Calculated properties

When the etch step SOCl2(g) → Cl (on 1 Si) + SOCl (on 1 N and 1 Si) (SOCl2 breaking its S-Cl bond) on bare β-Si3N4(0001) (1.50 nm² cell) is calculated with r2SCAN+rVV10 (remark: the surface is metastable, as it has a lower form), the zero-point energy difference, product minus isolated reactants is 0.07 eV. We ran r2SCAN+rVV10 on the reaction Cl* + H* → HCl(g) (recombinative desorption) at neighbouring atoms of two dimers in one row (Si-Cl and Si-H) on H/Si(001)-(2×1) (H on the remaining sites, one Sb at the other end of the first atom's dimer) (hydrogen-free antimony atom, 2.36 nm² lateral cell) and found that its ΔZPE of reaction (to separated products) is -0.08 eV. We ran r2SCAN+rVV10 on the reaction SiH2Cl* → SiHCl* + H* (decomposition of an adsorbed fragment; the group's H moves to a surface Ge atom that is bonded to its site, and its Si atom bonds to a surface Ge atom that is bonded to its site) at neighbouring atoms of two dimers in one row (Ge-SiH2Cl and Ge-Cl) on (001)-(2×1) surface of Ge, clean away from the reaction site (2.56 nm² supercell) (remark: a state with two lone dangling bonds may have a lower, spin-polarized form) and found that its zero-point vibrational contribution to the energy of reaction is -0.02 eV. When the ligand transfer O* + TiF4 → O-TiF3* + F*, which hands F to a top Zn atom (originally bonded to 3 O) on bare wurtzite ZnO(10-10) (1.34 nm² cell) is calculated with r2SCAN+rVV10 (remark: the ligand ends on another atom), the difference in zero-point vibrational energy between the product and the separated reactants is 0.04 eV. When the reaction Si-N + HF → Si-F + H-N of one molecule with one Si-N bond in Hf2Si2O5N2 in the amorphous state (at one 1.78 Å bond picked for a low transition state and for a low product, with the attacked Si bonded to 3 O and 1 N, and the leaving N to 3 Si at angles of 116° and 120° to the bond) is calculated with r2SCAN+rVV10 (remark: a learned potential made the glass; the molecule splits at another bond first), the reaction-energy zero-point correction ΔZPE (free gas and pristine glass as reference) is 0.14 eV. We ran r2SCAN+rVV10 on the reaction AlMe2(OiPr) → AlMe(OiPr)* + Me* (dissociative adsorption) on bare Ru(0001) (1.01 nm² cell) and found that its zero-point vibrational contribution to the energy of reaction, with the separated reactants as the zero of energy and the product as the final state is -0.05 eV. When the reaction Si-N + HBr → Si-Br + H-N of one molecule with one Si-N bond in amorphous SiN:H containing 20 at.% hydrogen (modeled as Si44N62H26) (for one representative 1.74 Å Si–N bond, attacked Si coordinated by 4 N, leaving N by 3 Si, at 116° and 126° to the breaking bond) is calculated with r2SCAN+rVV10 (remark: the glass is a bond-switching model; the molecule splits at another bond first), the reaction-energy zero-point correction ΔZPE (free gas and pristine glass as reference) is 0.16 eV. When the reaction SiH3* → SiH2* + H* (further dissociation; following SiH4 → SiH3* + H*; the grafted Si is bonded to three Ir of the surface) on bare Ir(111) surface (1.02 nm² supercell) is calculated with r2SCAN+rVV10 (remark: a ligand had already left the adsorbed group, unlike in the equation; the starting fragment isn't quite the equation's), the zero-point vibrational contribution to the energy of reaction is -0.05 eV. We ran r2SCAN+rVV10 on the etch step H(g) → H (on the site's own Si), with the surface's Ge-Si parted (the first reaction of H• near the Si-Si dimer bond of (*Ge)2(*SiH)SiH; Ge in place of two of the site's Si neighbours) on Si(100)-(2×1), with one H on each dimer atom (1.18 nm² cell) and found that its difference in zero-point vibrational energy between the product and the separated reactants is 0.20 eV. We ran r2SCAN+rVV10 on the reaction O-Zr(NMe2)3* + H → O-Zr(NMe2)2* + HNMe2 (ligand's removal by a hydrogen atom; following O-H* + Zr(NMe2)4 → O-Zr(NMe2)3* + HNMe2; the grafted Zr is bonded to one O and one OH of the surface) on alpha-cristobalite SiO2 (101) surface, single silanol coverage 4.9 /nm² (1.63 nm² supercell) (remark: other bonds change too) and found that its change in the reaction energy on including ZPE, for separated reactants going to separated products is 0.31 eV. When the reaction CH3* + H* → CH4(g) (recombinative desorption) at neighbouring atoms of two dimers in one row (Ge-CH3 and Ge-H) on 2×1-reconstructed Si(001), otherwise H-terminated (2.36 nm² supercell) is calculated with r2SCAN+rVV10 (remark: a state with two lone dangling bonds may have a lower, spin-polarized form), the ΔZPE of reaction (to separated products) is 0.02 eV. We ran r2SCAN+rVV10 on the etch step *TaO + *Cl → TaOCl(g) (the Ta is an adatom, and takes Cl from the terrace) on Ta(110) bearing 3.3 terrace Cl per nm² (1.23 nm² supercell) (remark: the open-shell product is less sure) and found that its ΔZPE of reaction with the products at infinite separation is -0.04 eV.